Calculated properties

formula, space group, system, experimental value, method, remark, result
InGaN2, P3m1, +1.2% uniaxial strain along [0001], -, GFN1-xTB (tight binding), -, elastic strain energy 0.872 meV atom⁻¹; tension-positive uniaxial stress 1.589 GPa
WV2S6, -, "isolated sheet, on the lattice of WMo2S6", -, DFT-LDA, -, work function Φ 6.1 eV
ordered Sn0.5Si0.5O2, "P2_1, #4", -, -, MACE-MPA-0 (machine-learned potential), -, volume 16 Å³ per atom
ScGaO3, "C2/m, #12", -, -, RPBE, -, electron effective mass 0.46 m₀
ordered Sn0.5Ge0.5N, "I-42d, #122", -, -, optB88-vdW, -, volume 15 Å³ per atom
YLuSi2O7, C2, +1.6% uniaxial strain along [001], -, r2SCAN meta-GGA, -, reciprocal of the direction-averaged inverse hole effective mass 2.774 m₀; elastic strain energy 1.215 meV atom⁻¹; tension-positive uniaxial stress 2.122 GPa
Li3Au, "Fm-3m, #225", -, a = 6.302 Å (Fe3Al type (D0_3)), DFT (PBEsol), doubtful, a-axis lattice constant 6.256 Å; average nearest-neighbour interatomic distance 2.709 Å
Sn3SeTe2, "P-3m1, #164", at 8 GPa, -, DFT (PBEsol), -, a-axis lattice constant 4.210 Å; unit-cell parameter c 10.16 Å; density ρ 7.348 g/cm3; average nearest-neighbour interatomic distance 2.940 Å; minimum distance from Te to its nearest neighbors 3.008 Å; longest Te–neighbour distance in the first coordination sphere 3.014 Å
SrCaV2O6, "P4/mmm, #123", -, -, DFT (PBE), -, a-axis lattice constant 3.837 Å; unit-cell parameter c 7.659 Å; density ρ 4.793 g/cm3; average nearest-neighbour interatomic distance 2.066 Å
In3Al4P3As4, "R3m, #160", -, -, PBE+D3(BJ), -, reciprocal of the direction-averaged inverse hole effective mass 0.258 m₀
Zr2V3Ru, P63/mmc, -, -, DFT (PBE), -, volume 17 Å³ per atom
Ba2SrTi3O9, "Pm, #6", -, -, HSEsol, -, theoretical minimum vertical band gap 3.847 eV
ordered Ga0.2Al0.8P, "Imm2, #44", -, -, DFT-LDA, -, volume 20 Å³ per atom
Co7Pd3, "P3m1, #156", -, -, PET-OMat-S (machine-learned potential), -, formation energy 0.1 eV atom⁻¹
CuAu-ordered Al0.5Ga0.5As, -, "+3% biaxial strain in the (110) plane, other dimensions held", -, SevenNet-0+D3(BJ) (machine-learned potential), -, elastic strain energy 18.33 meV atom⁻¹; average in-plane stress (tensile positive) 3.987 GPa
LiGaS2, "R-3m, #166", -, -, DFT (PBE), -, reciprocal of the direction-averaged inverse hole effective mass 0.576 m₀; Hill-averaged shear modulus GH 38.22 GPa; Young's modulus (Voigt–Reuss–Hill average) 93.68 GPa; elastic stiffness coefficient c11 135.3 GPa; elastic stiffness coefficient c12 42.72 GPa